| Formula | Symmetry | Case | Method | Remark | Result |
|---|---|---|---|---|---|
| tin tungsten oxide Sn5W8O22 | P6_3/m | - | r²SCAN+U | - | cell volume per atom 13.8 Å³ per atom |
| lanthanum gallium carbide La3GaC | Pm-3m | - | DFT (r2SCAN) | - | cell volume per atom 27.9 Å³ per atom |
| LiMgPt2Al2 intermetallic | P-3m1 | - | DFT (r2SCAN) | - | modulus of rigidity 73 GPa; Young's modulus E 184 GPa |
| parkerite-type Bi2Rh3S2 | - | (001) facet | DFT (r2SCAN) | - | electron work function 4.56 eV |
| dysprosium iron carbide Dy2FeC4 | Ibam | - | DFT (r2SCAN) | 4f moments left out | largest local moment 0.56 Bohr magnetons; magnetization 0.00 T; abs(P(E_F)) 0.00 %; energy advantage of parallel spin alignment over the best alternative arrangement -162 meV per magnetic atom |
| NbZn5 intermetallic | Cmmm | - | DFT (r2SCAN) | - | ΔH_f -0.10 eV per atom |
| YRhO3 | Pnma | - | DFT-PBEsol | - | mass per unit volume 7.13 g/cm³; ΔE vs. competing phases -8 meV per atom |
| HfBi2 intermetallic | Pnnm | - | DFT (r2SCAN) | - | ΔH_f -0.16 eV per atom |
| BFeSi | Cmcm | (131) facet | DFT (r2SCAN) | - | electron work function 4.58 eV |
| Ho2CdS4 | Fd-3m | - | DFT (r2SCAN) | - | bulk modulus B 70 GPa |
| CuHf15O32 | P1 | - | DFT (r2SCAN) | - | cell volume per atom 11.1 Å³ per atom |
| MoSb7As24Te48 | Cm | - | r²SCAN+rVV10 | - | calculated bandgap 0.34 eV |